Calculated properties

An atomically thin sheet of ordered ReS0.5Se1.5 was studied in r2SCAN meta-GGA, where its mean distance to the nearest neighbour equals 2.445 Å, its height between the outermost atoms equals 3.498 Å, its lattice constant a equals 3.125 Å, its lattice constant b equals 5.900 Å and its mean distance from the Re site to its 6 nearest neighbours equals 2.504 Å.

Within PBE+D3(BJ), PbZnO2 (space group P4/nmm) (+3% biaxial strain in the (001) plane, other dimensions held) is found to have a mean electron effective mass of 0.21 electron masses.

hexagonal Gd3Ru6B2Sn2 (space group P-62m) was studied in PBE+U, where its volume equals 18.3 Å³ per atom.

Within PET-OMAD-S (machine-learned potential), ZrTiPd2Si4 (space group Pm) is found to have a formation energy of -0.59 eV per atom.

monoclinic ordered Ga0.5Al0.5Sb (space group Cm) was studied in r²SCAN+D4, where its hole mass (harmonic mean over directions) equals 0.177 m_e.

Within GGA-PBE, eta-Cu2In is found to have a density of 8.609 g/cm³, a mean distance to the nearest neighbour of 2.619 Å, a lattice constant a of 4.477 Å, a lattice constant c of 5.375 Å and a mean distance from the Cu site to its first shell of neighbours of 2.838 Å. Measurements on it find a = 4.278, c = 5.249 Å (Ni2In type).

Ag2V3BiO8 (space group P2/c) was studied in PBE+U, where its largest spin moment on one atom equals 1.880 μB.

Within SevenNet-l3i5 (machine-learned potential), Ag2PbGeO4 (space group P-3m1) is found to have a shear modulus (Hill average) of 20.35 GPa, a Young's modulus (Hill average) of 56.99 GPa, an elastic constant C11 of 108.1 GPa, an elastic constant C12 of 60.61 GPa, an elastic constant C13 of 86.43 GPa and an elastic constant C33 of 272.7 GPa.